{"compound": "Mo2WSn2S10", "space_group": "Cm", "method": "rVV10", "ΔE_f [eV atom⁻¹]": -0.54}
{"compound": "D022 vanadium trialuminide", "space_group": "I4/mmm", "method": "r2SCAN", "mean atomic volume [Å³/atom]": 14.4}
{"compound": "InRu4Sc5 (110) surface", "space_group": "P4/mmm", "system": "6.8 Å thick film", "method": "r²SCAN+D3(BJ)-ATM", "DOS near E_F (about ±0.2 eV) [states/eV per atom]": 0.916}
{"compound": "BiZnTi6", "space_group": "Pm-3", "system": "Mg-on-Bi substitution (MgBi), sublattice concentration 1/4", "method": "r2SCAN", "substitution energy E_sub [eV]": 1.51}
{"compound": "Al3PdIrNiZr3", "space_group": "P-6", "method": "r2SCAN", "mean atomic volume [Å³/atom]": 17.0}
{"compound": "ZnAg2La3", "space_group": "P4/mmm", "method": "PET-OMAD-S (machine-learned potential)", "remark": "doubtful: it relaxed to a cell whose proportions differ from the given one's by over 8%", "lowest zone-centre optic mode frequency (negative when imaginary) [cm^-1]": 47.70}
{"compound": "Ga2Rh2Sr (100) surface", "space_group": "P4/nmm", "system": "6.5 Å thick film", "method": "HSE06", "computed bandgap [eV]": 0.00}
{"compound": "AlB2-type niobium diboride", "space_group": "P6/mmm", "system": "P-on-B substitution (PB), sublattice concentration 1/16", "method": "r²SCAN+D3(BJ)", "DOS near E_F (about ±0.4 eV) [states/eV per atom]": 0.365}
{"compound": "BaPt2P2", "space_group": "I4/mmm", "method": "r2SCAN", "DOS near E_F (about ±0.4 eV) [states/eV per atom]": 0.414}
{"compound": "NiPtFe2", "space_group": "I4/mmm", "system": "neutral Fe vacancy (VFe), calculated in a cell of 32 atoms", "method": "r2SCAN", "remark": "doubtful", "cell spin magnetic moment [Bohr magnetons]": 54.85}
{"compound": "CaY2GaO", "space_group": "P4/mmm", "method": "r2SCAN", "a-axis length [Å]": 4.713, "cell parameter along the c axis [Å]": 4.671, "crystal density [g/cc]": 4.859, "mean nearest-neighbor separation [Å]": 2.540, "mean separation ⟨d⟩ between gallium and its 12 closest neighbors [Å]": 3.323}
{"compound": "BiYLa", "space_group": "P4/nmm", "method": "SevenNet-l3i5 (machine-learned potential)", "elastic constant C44 [GPa]": 8.27, "VRH Poisson's ratio": 0.393, "polycrystalline longitudinal sound velocity [km s⁻¹]": 3.011, "isotropic aggregate V_S [km s⁻¹]": 1.265, "Debye temperature Θ_D from the average sound velocity [K]": 133.4}
{"compound": "Zn3Be2SSe4", "space_group": "I-4m2", "system": "neutral antisite Zn on the S sublattice (ZnS), calculated in a cell of 50 atoms", "method": "PBEsol", "cell spin magnetic moment [Bohr magnetons]": 2, "largest on-site spin moment [Bohr magnetons]": 0.212}
{"compound": "Al3Ni4Co", "space_group": "Cmmm", "method": "SOGGA11", "computed bandgap [eV]": 0.00}
{"compound": "PtPb2", "space_group": "I4/mcm", "system": "(100) surface, 7.0 Å film", "method": "rev-vdW-DF2", "computed bandgap [eV]": 0.00}
{"compound": "Ir7Ru9", "space_group": "P3m1", "system": "Ag-on-Ru substitution (AgRu) (site 1 of 9), dopant: Ag, 11.1%", "method": "r2SCAN", "DOS near E_F (about ±0.4 eV) [states/eV per atom]": 0.909}
{"compound": "Ti3Tl3Cs6Br16Cl2", "space_group": "I4mm", "system": "long dopant–dopant distance", "method": "PET-OMat-S (machine-learned potential)", "pairwise interaction energy ΔE_int (positive = repulsive) [eV]": -0.003}
{"compound": "SnInTi4C2", "space_group": "P-6m2", "system": "Zn-on-In substitution (ZnIn), sublattice concentration 1/4", "method": "HSE06", "remark": "doubtful: it includes the strain energy of another functional's geometry", "substitution energy E_sub [eV]": 0.35}
{"compound": "Mo2V2Se7Te", "space_group": "Cm", "system": "Cr substituting for V (next to 4 Se and 2 Te), 1 in 4", "method": "MS-B86bl", "DOS near E_F (about ±0.4 eV) [states/eV per atom]": 0.211, "spin polarisation in the vicinity of the Fermi level [%]": 32.84, "cell spin magnetic moment [Bohr magnetons]": 4.994, "largest on-site spin moment [Bohr magnetons]": 2.441}
{"compound": "Ga8Pt6Si", "space_group": "R-3", "system": "neutral Ga vacancy (VGa) (6-fold site), 30-atom supercell, elemental reference states", "method": "PBEsol", "remark": "doubtful", "formation energy E_f [eV]": 1.01}
{"compound": "SnSSe", "space_group": "I212121", "system": "As-on-Se substitution (AsSe), dopant: As, 10%", "method": "PBEsol", "remark": "doubtful: it relaxed to a cell whose proportions differ from the given one's by over 8%", "cell spin magnetic moment [Bohr magnetons]": 1, "largest on-site spin moment [Bohr magnetons]": 0.452}
{"compound": "WMn2Ba3O9", "space_group": "P-3m1", "system": "neutral Mn vacancy (VMn), 30-atom supercell, elemental reference states", "method": "BEEF-vdW", "remark": "doubtful: it includes the strain energy of another functional's geometry", "formation energy E_f [eV]": 3.55}
{"compound": "MoWZr2S8", "space_group": "Pm", "system": "Hf-on-Zr substitution (HfZr) (site 2 of 2), sublattice concentration 1/8", "method": "rVV10", "substitution energy E_sub [eV]": 0.12}
{"compound": "layered antiperovskite Na4OI2 (100) surface", "system": "6.9 Å thick film", "method": "r²SCAN+D4", "computed bandgap [eV]": 2.46}